Simulation summary

1. NiFeIrO6 (P-31c), 193Ir Mössbauer spectrum: DFT-r2SCAN isomer shift against Ir metal (Ir) 0.81 mm/s
2. Zn4CsAs3 (P4/mmm, #123): DFT-r2SCAN quadrupole coupling size (Zn) 14.7 MHz, highest NQR line (Zn) 4.19 MHz
3. CoBi2O6 (P4_2/mnm, #136): r2SCAN+U quadrupole coupling size (Co) 113 MHz, highest NQR line (Co) 24.2 MHz
4. AgCa2Si2 (C2/m, #12): DFT-r2SCAN electrons per atom (filled shells, Ag 4d) 9.8, band centre from the Fermi level (filled shells, Ag 4d) -5.30 eV, electrons per atom (filled shells, Si 3p) 3.7, band centre from the Fermi level (filled shells, Si 3p) -2.29 eV
5. BaIrSi (Cmce): DFT-r2SCAN mean Bader charge (Ba) 1.33 e, mean Bader charge (Ir) -2.21 e, mean Bader charge (Si) 0.89 e
6. C5H6OS2 (Pna2_1, #33): DFT-HSE06 computed least direct gap 4.03 eV, computed band gap with spin-orbit coupling 3.97 eV
7. Ca5Ba7 (C2/m, #12): DFT-r2SCAN formation energy 0.03 eV per atom
8. Ni7GdO12 (Im-3, #204): r2SCAN+U colour CIELAB (L*) 58, colour CIELAB (a*) 6, colour CIELAB (b*) -3, colour CIELAB (C*) 7
9. cubic perovskite potassium vanadium trifluoride: r2SCAN+U magnetic moment 0.00 μB per atom
10. Pd3HoS4 (Pm-3n, #223): DFT-r2SCAN reflectance (450 nm) 38 %, reflectance (550 nm) 39 %, reflectance (633 nm) 43 %, reflectance (650 nm) 41 %
11. Mn5NiS8 (F-43m, #216): r2SCAN with spin–orbit coupling spin magnetisation 0.42 T
12. AgAsSe2 (R-3): r2SCAN+rVV10 shifted to the HSE06 gap refractive index at 589 nm (across c) 3.90, refractive index at 589 nm (along c) 3.32
13. UCe4O8S2 (R-3m, #166): r2SCAN+rVV10 magnetic moment 0.13 μB per atom
14. Rb3CsBr4 (Pm-3m, #221): r2SCAN+rVV10 electron effective mass 0.39 electron masses
15. Y2Ir2ZnAl (Ibam), 193Ir Mössbauer spectrum: DFT-r2SCAN isomer shift against Ir metal (Ir) 1.89 mm/s
16. OsTlNaCl6 (C2, #5): r2SCAN+rVV10 magnetic moment 0.00 μB per atom
17. Sn2Pd2La (P4/nmm, #129), 119Sn Mössbauer resonance: DFT-r2SCAN mean isomer shift against CaSnO3 or SnO2 1.74 mm/s
18. CuRb4F7 (C2/m, #12): DFT-HSE06 computed least direct gap 2.29 eV
19. Ba8Pd5Pt (I-4): DFT-r2SCAN states at Fermi level with spin-orbit coupling 0.43 per eV per atom
20. AgPd15Fe4 (P4/mmm, #123): DFT-r2SCAN mean Bader charge (Fe) 0.85 e, mean Bader charge (Pd) -0.24 e, mean Bader charge (Ag) 0.13 e
21. ZnCo2Cr (P4/mmm, #123): DFT-r2SCAN states at the Fermi level per eV per atom of its element (Cr 3d) 0.88, states at the Fermi level per eV per atom of its element (Co 3d) 0.54, states at the Fermi level per eV per atom of its element (Zn 3d) 0.021
22. AgMgSe2O6 (C2/m, #12): DFT-r2SCAN Neel temperature 47 K, mean field temperature 170 K, Curie Weiss temperature -173 K, magnon bandwidth 88 meV, fastest magnon speed 69 km/s, slowest magnon speed 2.4 km/s
23. In2AgMg4Sr (R-3m, #166): DFT-r2SCAN interband ε2 (3 eV) 8.3, interband ε2 (5 eV) 1.6
24. PaUO4 (I41/amd): r2SCAN+U nearest neighbours (Pa–O) 2.33 Å, nearest neighbours (U–O) 2.42 Å